DFT results

| crystal | case | theory | remark | result |
|---|---|---|---|---|
| P2 adsorbed on Si-terminated tetragonal MoSi2(112) | - | r²SCAN+rVV10//rev-vdW-DF2 | the same calculation in rev-vdW-DF2 missed its lab check; the surface itself rearranges | formation energy relative to PH3(g) and H2(g) -2.06 eV |
| H-covered Si(001)-2×1, with its top two layers of Ge | reaction H* + H* → H2(g) (recombinative desorption) at neighbouring atoms of two dimers in one row (Ge-H and Ge-H), slab model with a 2.36 nm² lateral cell | r²SCAN+rVV10 | this method missed its lab check on barriers | activation barrier 1.69 eV; reverse activation barrier measured from the adsorbed final state 0.01 eV; energetic span δE, max(E_j − E_i) with state j after state i, desorption included 1.72 eV |
| hydrolytic cleavage of the B–F bond of [B(OH)3–F]⁻ by aqueous acid (H3O⁺) | 3 more waters included explicitly, 1 mol dm⁻³ etchant, proceeds dissociatively | LC-ωPBE-D3(BJ)/SMD//B3LYP-D4 | this method missed its lab check; the change with temperature is unreliable | per-bond log10 TST rate (rate in s⁻¹) for 1 M etchant at T = 80 °C 6.0; per-bond log10 TST rate (rate in s⁻¹) for 1 M etchant at T = 160 °C 5.5 |
| α-cristobalite SiO2(101) with 4.9 single silanols per nm² | reaction O-Ru(EtCp)* + H2O + H2O → O-Ru(OH)* + EtCpH + H2O (co-reactant's ligand exchange; following O-H* + Ru(EtCp)(dmpd) → O-Ru(EtCp)* + Hdmpd; the grafted Ru is bonded to one O and one OH of the surface; dmpd = 2,4-dimethylpentadienyl), 1.63 nm² cell | HSE06-D3(BJ)//r²SCAN+rVV10 | not checked against measurements; other bonds change too | reaction energy after desorption of the gaseous product, relative to the separated reactants 2.30 eV |
| monoclinic (P21/c) Hf0.5Zr0.5O2 | clamped to the polar phase's (001) plane at +2% biaxial strain, in its own lowest orientation, one quasi-random Hf16Zr16O64 cell | r²SCAN+rVV10 | - | β angle 99.6 deg; unit-cell volume per cation site 34.84 Å³; mean in-plane stress (tensile positive) -0.1 GPa |
| gaseous BH2(SiH3) | name: (silyl)borane | ωB97M-V//ωB97X-D3(BJ) | - | B 2p character of the vertically ionized orbital 34 %; Si 3p character of the vertically ionized orbital 33 %; H 1s character of the vertically ionized orbital 25 %; fraction of the vertically ionized orbital outside the occupied free-atom shells 7 %; r_rms of the orbital vacated on vertical ionisation 1.6 Å |
| non-crystalline RuAl | prepared by the melt-quenching technique | PBEsol | one sample is partly crystalline; a learned potential made the glass | total DOS per atom at the Fermi energy 0.69 states/(eV atom); energy above the Pm-3m crystal 0.338 eV/atom |
| pair of neutral Be and Rh atoms in vacuum | interaction energy as a fraction of the bare internuclear repulsion, lowest state identified | scalar-relativistic r²SCAN | not checked against measurements | screening function of the repulsive pair potential at 0.125 Å 0.401; screening function of the repulsive pair potential at 0.15 Å 0.348; screening function of the repulsive pair potential at 0.2 Å 0.273; screening function of the repulsive pair potential at 0.25 Å 0.221; screening function of the repulsive pair potential at 0.3 Å 0.177; screening function of the repulsive pair potential at 0.35 Å 0.141 |
| Zn/Zr co-substituted wurtzite AlN with cation-site fractions of 16.7% Zn and 16.7% Zr | film orientation (0001), -3% biaxial strain, single quasi-random Al32Zn8Zr8N48 supercell, mono-domain | r2SCAN | not checked against measurements | elastic stiffness C11 340 GPa; elastic stiffness C12 165 GPa; elastic stiffness C13 126 GPa; elastic stiffness C33 336 GPa; elastic stiffness C44 75 GPa |
| SiO2/4H-SiC (polar faces) | C atom (bonded to 1 F at 1.33 Å and 3 Si at 1.99 to 2.03 Å; bonded to the added F; 0.4 Å into the amorphous SiO2 from the interface at the Si face (0001) of 4H-SiC) at a C dangling bond (backed by three Si, a C adatom over a second-layer C) with added F (charge 0; 1.1 Å into the amorphous SiO2 from the interface at the Si face (0001) of 4H-SiC) in a stack | PBEsol ΔSCF on HSE06 geometries | atoms' shifts narrowly missed their lab check; one small model of the interface; includes this model's interface dipole | C 1s core-level shift (CLS) referenced to the average binding energy inside the 4H-SiC with the defect absent 2.35 eV; ΔE_init(C 1s) relative to the mean binding energy inside defect-free 4H-SiC 2.58 eV; C 1s final-state shift with respect to the mean line in the interior of pristine 4H-SiC -0.23 eV |
| the third transition state in the aqueous cleavage of the Sn-O bond of Sn(OH)3-OZn(OH)(H2O)2 (a cluster model of an oxide of In, Ga, Zn or Sn, such as IGZO or ITO) by HF with H3O⁺ | 3 further explicit waters, etchant at 1 mol/L, its parts already together, a path on which the metal first binds the new group; at this point: Sn-O breaks | B3LYP-D4/C-PCM | - | r(Sn–O_leaving) 3.272 Å; abs(ν_imag) 92 cm-1 |
| TiN(001)/monoclinic ZrO2(010)/TiN(001) capacitor with excess oxygen (5.5 atoms/nm²) | O atom (bonded to 3 Zr at 2.08 to 2.24 Å and 1 La at 2.34 Å; bonded to the added La; 4.6 Å into the monoclinic ZrO2(010) from the electrode's outer plane) at La on Zr's site (2.8 Å into the monoclinic ZrO2(010) from the electrode's outer plane) in a stack | PBEsol ΔSCF on r²SCAN geometries | atoms' shifts narrowly missed their lab check; one small model of the interface; includes a wider rearrangement of the stack; the shift's zero is unsure by a few tenths of an eV | O 1s XPS chemical shift relative to the average binding energy 3–5.5 Å from the metal electrode in defect-free monoclinic ZrO2(010) 0.03 eV; initial-state part of the O 1s XPS chemical shift, measured from the mean line position 3–5.5 Å away from the metal in (010)-oriented monoclinic ZrO2 with the defect absent -0.06 eV; final-state contribution to the O 1s core-level shift relative to the average line 3 to 5.5 Å from the metal in defect-free monoclinic ZrO2(010) 0.09 eV |